A substitutional W impurity at the Ti site (W$_\text{Ti}$) in rutile TiO$_2$ (charge 0, spin 1, about Cs symmetry, nucleus: Ti with 6 O at 1.88 to 2.01 Å, 2.89 Å from the atom with the most spin) was studied in DD-PBE0 on HSE06 geometries (remark: hardly checked against measurements for such a metal; the orbital term is left out, and may be large), where its dipolar hyperfine constant T for ⁴⁷Ti (A∥ = a$_{iso}$ + 2T) equals -0.71 MHz.
Within r²SCAN on HSE06 geometries, Ti on Hf's site in HfO2 in Pca21 (charge +1, spin 1/2, about C1 symmetry, nucleus: Ti with 7 O at 1.89 to 2.26 Å, part of the defect, 2.14 Å from the atom with the most spin) (remark: transition-metal guests' couplings missed their lab check; a lower, rearranged state exists; the electron may be partly the host's own; the orbital term is left out, and may be large; in a test radical the isotropic part was over 25% off the all-electron value) is found to have a dipolar hyperfine constant T for ⁴⁷Ti (A∥ = a$_{iso}$ + 2T) of -0.19 MHz.